Simulation summary

The neutral point defect Sb_Ru in half-Heusler HfRuSb (24-atom cell, chemical potentials of the pure elements) was studied in PET-OMat-S (machine-learned potential), where its E_form equals 0.9 eV.
The neutral point defect Vac_Pd (4-fold site) in La2Pd4P3 (#5) (36-atom cell, chemical potentials of the pure elements) was studied in HSE (remark: doubtful: it includes the strain energy of another functional's geometry), where its E_form equals 2.0 eV.
A neutral Nb vacancy (3-fold site) in Nb2VWC3 (R3m) (28-atom cell, from the pure elements) was studied in GGA-PBEsol, where its E_form equals 3.5 eV.
The neutral point defect Bi_Hf in Hf2Pt2InBi (#122) (24-atom cell, chemical potentials of the pure elements) was studied in SevenNet-l3i5+D3(BJ) (machine-learned potential), where its E_form equals 2.5 eV.
Within GGA-PBEsol, the neutral point defect Vac_Pd (site 2 of 5) in Pd14AuBi (#123) (32-atom cell, chemical potentials of the pure elements) is found to have an E_form of 1.6 eV.
The neutral point defect Vac_O (7-fold site) in K2PdO2 (#36) (30-atom cell, chemical potentials of the pure elements) was studied in r²SCAN+D3(BJ), where its E_form equals 3.5 eV.
Within r²SCAN, the neutral point defect Ni_Al in LaNi2Al3 (#191) (36-atom cell, chemical potentials of the pure elements) is found to have an E_form of 0.8 eV.
Within PET-OMat-S (machine-learned potential), the neutral point defect Vac_Mn in CuMnSeTe (#8) (32-atom cell, chemical potentials of the pure elements) is found to have an E_form of 1.2 eV.
Within SCAN, the neutral point defect O_i in ordered GaP0.8Sb0.2 (#82) (30-atom cell, chemical potentials of the pure elements) (remark: doubtful: it includes the strain energy of another functional's geometry) is found to have an E_form of -1.7 eV.
The neutral point defect Cl_Br in BaClBr (#62) (24-atom cell, chemical potentials of the pure elements) was studied in GGA-PBEsol, where its E_form equals -0.4 eV.
The neutral point defect Au_Sn (8-fold site) in Ca3Au8Sn3 (#2) (28-atom cell, chemical potentials of the pure elements) was studied in SevenNet-0 (machine-learned potential), where its E_form equals 0.3 eV.
The neutral point defect Ag_i in Ag5Cu2 (#139) (silver-rich, 35 atoms/cell) was studied in GGA-PBEsol, where its E_form equals 2.5 eV.